Q: What does DFT-r2SCAN give for SrWN3 (P1)?
A: The negative of the reaction energy with solid Cu is 0.00 eV per Cu atom and the first-step mass gain due to Cu uptake is 0.0 %.

Q: What does DFT-r2SCAN give for Y5Zr3N8 (#166)?
A: The negative of the reaction energy with solid Cu is 0.00 eV per Cu atom and the first-step mass gain due to Cu uptake is 0.0 %.

Q: What does DFT-r2SCAN give for Y8CN3 (R-3m) (remark: the crystal is unstable)?
A: The negative of the reaction energy with solid Cu is 0.69 eV per Cu atom.

Q: What does DFT-r2SCAN give for epsilon-dititanium nitride (#136)?
A: The negative of the reaction energy with solid Cu is 0.02 eV per Cu atom and the first-step mass gain due to Cu uptake is 185.3 %.